Simulation summary

compound & system & functional & Bader charge of Cs [e] & Hirshfeld moment of Cs [μB] & net spin moment [μB] & shortest Cs-S distance [Å] & shortest Cs-W distance [Å] \\
\hline
one Cs atom on suspended single-layer 1H-WS2 with a vacancy cluster of one W plus three nearest-neighbour S atoms, cut from the top face & as adsorbed, incident from above & r²SCAN+rVV10 & 0.88 & 0.01 & 1 & 3.56 & 4.03 \\